First-principles data

When CaZnCoF6 (space group P-31c) is calculated with r²SCAN+U, the single-axis rms displacement u_rms (Ca, 298 K) is 0.090 Å, the single-axis rms displacement u_rms (Zn, 298 K) is 0.093 Å, the single-axis rms displacement u_rms (Co, 298 K) is 0.091 Å and the single-axis rms displacement u_rms (F, 298 K) is 0.115 Å. We ran r²SCAN on rhombohedral BaTiO3 and found that its single-axis rms displacement u_rms (Ba, 298 K) is 0.071 Å, its single-axis rms displacement u_rms (Ti, 298 K) is 0.063 Å and its single-axis rms displacement u_rms (O, 298 K) is 0.079 Å. When Y2FeSbO7 (space group Imma) is calculated with r²SCAN+U, the single-axis rms displacement u_rms (Y, 298 K) is 0.079 Å, the single-axis rms displacement u_rms (Fe, 298 K) is 0.063 Å, the single-axis rms displacement u_rms (Sb, 298 K) is 0.049 Å and the single-axis rms displacement u_rms (O, 298 K) is 0.075 Å. When LaNi2AsN (space group Cmcm) is calculated with r²SCAN, the single-axis rms displacement u_rms (La, 298 K) is 0.068 Å, the single-axis rms displacement u_rms (Ni, 298 K) is 0.078 Å, the single-axis rms displacement u_rms (As, 298 K) is 0.067 Å and the single-axis rms displacement u_rms (N, 298 K) is 0.082 Å. When Sr2CaSe3 (space group P-3m1) is calculated with r²SCAN+rVV10, the single-axis rms displacement u_rms (Sr, 298 K) is 0.095 Å, the single-axis rms displacement u_rms (Ca, 298 K) is 0.100 Å and the single-axis rms displacement u_rms (Se, 298 K) is 0.094 Å. When Li5GaS4 (space group P21/m) is calculated with r²SCAN, the single-axis rms displacement u_rms (Li, 298 K) is 0.163 Å, the single-axis rms displacement u_rms (Ga, 298 K) is 0.105 Å and the single-axis rms displacement u_rms (S, 298 K) is 0.112 Å. When Rb2PbPuSe4 (space group P2/m) is calculated with r²SCAN+rVV10, the single-axis rms displacement u_rms (Rb, 298 K) is 0.141 Å, the single-axis rms displacement u_rms (Pb, 298 K) is 0.123 Å, the single-axis rms displacement u_rms (Pu, 298 K) is 0.092 Å and the single-axis rms displacement u_rms (Se, 298 K) is 0.110 Å. When CaSnF6 (space group R-3) is calculated with r²SCAN, the single-axis rms displacement u_rms (Ca, 298 K) is 0.123 Å, the single-axis rms displacement u_rms (Sn, 298 K) is 0.115 Å and the single-axis rms displacement u_rms (F, 298 K) is 0.172 Å. We ran r²SCAN+rVV10 on ScCl3 (space group R-3) and found that its single-axis rms displacement u_rms (Sc, 298 K) is 0.142 Å and its single-axis rms displacement u_rms (Cl, 298 K) is 0.158 Å. We ran r²SCAN on Li3BN2 (space group P21/c) and found that its single-axis rms displacement u_rms (Li, 298 K) is 0.119 Å, its single-axis rms displacement u_rms (B, 298 K) is 0.086 Å and its single-axis rms displacement u_rms (N, 298 K) is 0.099 Å. We ran r²SCAN+U on β-MnO2 (space group P42/mnm) and found that its single-axis rms displacement u_rms (Mn, 298 K) is 0.048 Å and its single-axis rms displacement u_rms (O, 298 K) is 0.065 Å. When vacancy-ordered double perovskite Cs2TeBr6 is calculated with r²SCAN+rVV10, the single-axis rms displacement u_rms (Cs, 298 K) is 0.176 Å, the single-axis rms displacement u_rms (Te, 298 K) is 0.129 Å and the single-axis rms displacement u_rms (Br, 298 K) is 0.169 Å. We ran r²SCAN+U on Fe2TiO5 (space group C2/c) and found that its single-axis rms displacement u_rms (Fe, 298 K) is 0.068 Å, its single-axis rms displacement u_rms (Ti, 298 K) is 0.072 Å and its single-axis rms displacement u_rms (O, 298 K) is 0.074 Å. We ran r²SCAN on kotoite-type Cd3(BO3)2 and found that its single-axis rms displacement u_rms (Cd, 298 K) is 0.091 Å, its single-axis rms displacement u_rms (B, 298 K) is 0.079 Å and its single-axis rms displacement u_rms (O, 298 K) is 0.090 Å. We ran r²SCAN on Rb3TaO4 (space group Pnma) and found that its single-axis rms displacement u_rms (Rb, 298 K) is 0.152 Å, its single-axis rms displacement u_rms (Ta, 298 K) is 0.115 Å and its single-axis rms displacement u_rms (O, 298 K) is 0.169 Å. When Pb2(CO3)Br2 (space group P4/mbm) is calculated with r²SCAN, the single-axis rms displacement u_rms (Pb, 298 K) is 0.155 Å, the single-axis rms displacement u_rms (C, 298 K) is 0.110 Å, the single-axis rms displacement u_rms (O, 298 K) is 0.137 Å and the single-axis rms displacement u_rms (Br, 298 K) is 0.149 Å. We ran r²SCAN on Rb2AgGaF6 (space group Fm-3m) and found that its single-axis rms displacement u_rms (Rb, 298 K) is 0.139 Å, its single-axis rms displacement u_rms (Ag, 298 K) is 0.109 Å, its single-axis rms displacement u_rms (Ga, 298 K) is 0.096 Å and its single-axis rms displacement u_rms (F, 298 K) is 0.176 Å. When Y2Mo3O12 (space group Pba2) is calculated with r²SCAN, the single-axis rms displacement u_rms (Y, 298 K) is 0.082 Å, the single-axis rms displacement u_rms (Mo, 298 K) is 0.083 Å and the single-axis rms displacement u_rms (O, 298 K) is 0.128 Å. We ran r²SCAN on Ba6Sc2W3O18 (space group R-3m) and found that its single-axis rms displacement u_rms (Ba, 298 K) is 0.080 Å, its single-axis rms displacement u_rms (Sc, 298 K) is 0.063 Å, its single-axis rms displacement u_rms (W, 298 K) is 0.057 Å and its single-axis rms displacement u_rms (O, 298 K) is 0.086 Å. When post-perovskite NaCoF3 is calculated with r²SCAN+U, the single-axis rms displacement u_rms (Na, 298 K) is 0.126 Å, the single-axis rms displacement u_rms (Co, 298 K) is 0.086 Å and the single-axis rms displacement u_rms (F, 298 K) is 0.105 Å. When Cs2CeBr4Cl2 (space group C2/m) is calculated with r²SCAN+rVV10, the single-axis rms displacement u_rms (Cs, 298 K) is 0.180 Å, the single-axis rms displacement u_rms (Ce, 298 K) is 0.134 Å, the single-axis rms displacement u_rms (Br, 298 K) is 0.178 Å and the single-axis rms displacement u_rms (Cl, 298 K) is 0.195 Å. We ran r²SCAN on CuAuF4 (space group P-1) and found that its single-axis rms displacement u_rms (Cu, 298 K) is 0.116 Å, its single-axis rms displacement u_rms (Au, 298 K) is 0.110 Å and its single-axis rms displacement u_rms (F, 298 K) is 0.144 Å. When WTeO6 (space group R-3) is calculated with r²SCAN, the single-axis rms displacement u_rms (W, 298 K) is 0.050 Å, the single-axis rms displacement u_rms (Te, 298 K) is 0.050 Å and the single-axis rms displacement u_rms (O, 298 K) is 0.076 Å. We ran r²SCAN on CuAu-ordered GaAs0.5P0.5 and found that its single-axis rms displacement u_rms (Ga, 298 K) is 0.087 Å, its single-axis rms displacement u_rms (As, 298 K) is 0.081 Å and its single-axis rms displacement u_rms (P, 298 K) is 0.081 Å.